Calculated properties

SrBiUO2 (space group I4mm)
functional: r2SCAN
formation energy: -2.57 eV atom⁻¹